Simulation summary

[r2SCAN meta-GGA] Nb5TiCN5 (P3m1): resistivity from phonons at 300 K (in the basal plane) = 24.75 μΩ cm, resistivity from phonons at 300 K (along c) = 225.5 μΩ cm, electron-phonon coupling constant λ = 0.420, electrons' mean free path at 300 K = 6.726 nm
[r2SCAN meta-GGA] trigonal barium disilicide (#164), (0001) plane strained biaxially by +0.75%: resistivity from phonons at 300 K (in the basal plane) = 28.17 μΩ cm, resistivity from phonons at 300 K (along c) = 51.60 μΩ cm, electron-phonon coupling constant λ = 0.361, electrons' mean free path at 300 K = 8.769 nm
[DFT (PBEsol)] hexagonal Al3PtNb2 (#194), using the Nb2NiAl3 cell parameters: resistivity from phonons at 300 K (in the basal plane) = 28.80 μΩ cm, resistivity from phonons at 300 K (along c) = 6.781 μΩ cm, electron-phonon coupling constant λ = 0.135, electrons' mean free path at 300 K = 19.32 nm
[r2SCAN meta-GGA] hexagonal ZnAuHf (#187): resistivity from phonons at 300 K (in the basal plane) = 54.03 μΩ cm, resistivity from phonons at 300 K (along c) = 25.20 μΩ cm, electron-phonon coupling constant λ = 0.987, electrons' mean free path at 300 K = 3.251 nm